gas-phase conversion of HfF4 to Hf(CH3S)F3 via protonolysis by CH3SH with release of HF by ωB97X-D3(BJ) → Hf-F distance (reacting bond in the first reactant) 1.90 Å, Hf-F Mayer bond order (reacting bond in the first reactant) 0.98, Hirshfeld charge on the Hf in the first reactant 1.07 e, H-S distance (reacting bond in the second reactant) 1.34 Å, H-S Mayer bond order (reacting bond in the second reactant) 0.98
amorphous GaZnO_x (Ga/Zn = 5/1), O atom (bonded to 2 Ga and 2 Zn; 2.96 Å from the defect) at an O vacancy (charge +2; the missing O was bonded to 3 Ga; nearest metals Ga at 2.0 Å, Ga at 2.2 Å, Ga at 2.2 Å, Ga at 3.1 Å and Ga at 3.6 Å) by LAK on r2SCAN geometries (remark: such values missed their lab check; a learned potential made the glass; the sign means little, as η is near 1) → quadrupole coupling C_Q of ¹⁷O 3.42 MHz
surface-hydroxylated m-ZrO2(-111) (4.5 OH_br/nm²), Cl atom (bonded to Cl, and to O and Zr of the surface) of intact adsorbed Cl2, at a coverage of 0.75/nm² by r2SCAN ΔSCF on r2SCAN+rVV10 geometries (remark: not checked against measurements; at best metastable, as a reacted form is lower; a bond of the surface opens; less sure, as electrons probably drifted into a level that the hole pulls down) → core-level Cl 2p3/2 binding-energy shift (relative to Cl bonded to Cl in gaseous Cl2) -2.83 eV, final-state (screening) part of the Cl 2p3/2 shift (relative to Cl bonded to Cl in gaseous Cl2) -2.67 eV
clean Ta(110) surface, C atom (in CO; bonded to O, and to 3 Ta of the surface) of reacted CO2 (split into CO (on Ta) and O (on Ta)), at a coverage of 0.81/nm² by PBEsol ΔSCF on r2SCAN+rVV10 geometries (remark: not checked against measurements; other products may be lower) → core-level C 1s binding-energy shift (relative to C bonded to 2 O in gaseous CO2, after adding the adsorbate-free surface's work function) -8.35 eV